DFT results

DFT-LDA predicts that a sheet of SnSSe in P-3m1 (3 layers) (remark: doubtful) has an electron affinity (EA) of 5.59 eV. PET-OMat-S (machine-learned potential) predicts that Fe<sub>6</sub>As<sub>2</sub>P in P-6 has a volume of 12.0 Å³ per atom. PET-OMat-S (machine-learned potential) predicts that Pb6CdHgSe2Te6 in Imm2 has a shear sound speed (polycrystalline) of 1.291 km s⁻¹ and a Debye temperature derived from elastic moduli of 131.1 K. GGA-PBEsol gives a neutral Sn monovacancy (V<sub>Sn</sub>) (6-fold site) in Sn<sub>2</sub>SO<sub>3</sub> in R-3m (24-atom cell) a total magnetic moment per cell of 4.001 μ_B and a largest local spin magnetic moment μ<sub>spin</sub> of 0.553 μ_B. WC predicts that ScAlZnO<sub>4</sub> in R3m (remark: doubtful) has an orientationally averaged effective hole mass (harmonic average) of 1.775 m_e. revPBE predicts that a (100) film of CoAl<sub>6</sub> (about 9 Å thick ({310} on the underlying cubic axes), with Ru for the outermost Al) (remark: doubtful) has a mean density of states in a window of roughly ±0.2 eV centred on E<sub>F</sub> of 0.473 states/eV per atom. DFT-LDA gives a neutral B monovacancy (V<sub>B</sub>) (next to 3 As and 1 Sb) in B<sub>2</sub>AsSb in R3m (28-atom cell, from the pure elements) (remark: doubtful: it includes the strain energy of another functional's geometry) a defect formation energy of 1.76 eV. GGA-PBEsol predicts that the (100) surface plane of C54 titanium digermanide in Fddd (5.0 Å film) has a mean density of states in a window of roughly ±0.2 eV centred on E<sub>F</sub> of 0.717 states/eV per atom. GGA-PBEsol predicts that the (100) surface plane of Pd<sub>2</sub>GeSi in Pmn2<sub>1</sub> (6.9 Å film) has an avg. NN distance r<sub>NN</sub> of 2.409 Å, a z<sub>max</sub> − z<sub>min</sub> of the slab's atomic positions of 5.204 Å and a shortest interatomic distance d<sub>min</sub> of 2.348 Å. AM05 predicts that a Cd atom occupying an Al lattice site (Cd<sub>Al</sub>) in C15 CaAl<sub>2</sub> (1 in 32) (remark: doubtful: it includes the strain energy of another functional's geometry) has a substitution energy E<sub>sub</sub> of 0.28 eV. PBE0@PBE gives a neutral Al-on-In antisite (Al<sub>In</sub>) (site 1 of 2) in In<sub>2</sub>GaAlN<sub>4</sub> in I-4 (32-atom cell) a computed width of the largest electronic gap close to E<sub>F</sub> of 2.829 eV and a computed energy separation between the highest filled and lowest empty states of 2.829 eV. Experimentally, the (001) surface of Ni (Fm-3m) has a work function of 5.22 eV ((001) face). revPBE gives the (001) surface plane of γ-nickel (8.7 Å film) a WF of 4.79 eV. PBE+D3(BJ) predicts that a sheet of BiSbSeTe<sub>2</sub> in P2/m (2 layers) has an electron effective mass m* of 0.08 m_e. r²SCAN predicts that SrNiO<sub>2</sub> in Cmcm has a magnetic moment per atom of 0.00 μ_B/atom. GGA-PBEsol predicts that a Ge atom occupying a Si lattice site (Ge<sub>Si</sub>) (4-fold site) in CoNiSi<sub>4</sub> in R-3m (1 in 16) has a substitution energy E<sub>sub</sub> of 0.63 eV. GGA-PBEsol gives HfZrTi2O8 in Pm a lattice parameter a of 6.131 Å, a lattice parameter b of 3.851 Å and a unit cell dimension c of 9.337 Å. GGA-PBEsol predicts that a Fe atom occupying a Pt lattice site (Fe<sub>Pt</sub>) (site 1 of 3) in a sheet of Pt<sub>4</sub>SSe<sub>7</sub> (1 in 8) (remark: doubtful) has a VBM depth below vacuum of 5.20 eV. GGA-PBE predicts that the (100) surface of VNbO4 in P-421m (9.4 Å film) has an avg. NN distance r<sub>NN</sub> of 1.906 Å, a z<sub>max</sub> − z<sub>min</sub> of the slab's atomic positions of 9.194 Å and a shortest interatomic distance d<sub>min</sub> of 1.855 Å. PET-OMat-S (machine-learned potential) predicts that GaAlBi2 in P-4m2 has a volume of 33.8 Å³ per atom. PET-OMat-S (machine-learned potential) gives the (001) surface plane of MnFe<sub>2</sub>Co<sub>2</sub> in C2/m (13.3 Å film) a γ<sub>surf</sub> of 2.74 J/m². GGA-PBE gives Cd<sub>4</sub>Zn<sub>4</sub>Se<sub>3</sub>Te<sub>5</sub> in Pm a computed energy gap of 0.56 eV. PET-OMat-S (machine-learned potential) gives Fe<sub>2</sub>Ni<sub>3</sub> in Immm (remark: without LO-TO splitting) a highest optical phonon frequency at Γ of 270 cm-1. r²SCAN predicts that the (10-10) surface plane of 2H-silicon carbide in P6<sub>3</sub>mc (13.4 Å film, hydrogen-capped) has an electron affinity (EA) of 2.09 eV. HSEsol gives a Bi atom occupying a Si lattice site (Bi<sub>Si</sub>) (site 2 of 2) in α-silicon nitride (1 in 12) (remark: doubtful) a total magnetic moment per cell of 0.000 μ_B and a largest local spin magnetic moment μ<sub>spin</sub> of 0.000 μ_B. SevenNet-l3i5 (machine-learned potential) gives a neutral Al monovacancy (V<sub>Al</sub>) (next to 2 N) in Ga<sub>2</sub>Al<sub>2</sub>N<sub>3</sub>P in Pmm2 (32-atom cell, from the pure elements) a defect formation energy of 2.51 eV. GGA-PBE predicts that BeZn3S4 in P-43m has an orientationally averaged effective hole mass (harmonic average) of 0.466 m_e, a modulus of rigidity (Hill average) of 39.21 GPa, a VRH-averaged elastic modulus E of 100.2 GPa, a maximum zone-centre phonon frequency ω<sub>max</sub> of the modelled cell of 480.3 cm-1, an E<sub>mix</sub> (ref. BeS and ZnS, both F-43m) of 21.89 meV/atom and a Hill-averaged Poisson ratio of 0.278. optB88-vdW gives Ge4SSeTe2 in Pm a computed width of the largest electronic gap close to E<sub>F</sub> of 0.207 eV and a computed energy separation between the highest filled and lowest empty states of 0.207 eV. DFT-LDA gives a sheet of Sn<sub>3</sub>ZnO<sub>4</sub> in Pmm2 (3 layers) (remark: doubtful) a VBM depth below vacuum of 4.10 eV. HSE06@PBE gives a sheet of barium tetrafluorostannate in P4/nmm (1 layer) an electron affinity (EA) of 1.21 eV. DFT-LDA gives the (111) surface plane of L12 Ni<sub>3</sub>Fe (4.0 Å film) a largest local spin magnetic moment μ<sub>spin</sub> of 2.729 μ_B. GGA-PBE predicts that a neutral O monovacancy (V<sub>O</sub>) (site 2 of 2) in Li<sub>2</sub>TaNbO<sub>6</sub> in R3 (40-atom cell) has an average displacement of first-nearest-neighbor atoms away from the defect site of 0.061 Å and a greatest distance moved by any host atom of 0.144 Å. HSE06@PBE predicts that a sheet of InGaSe<sub>2</sub> in P3m1 (1 layer) has a computed smallest direct gap of 2.425 eV.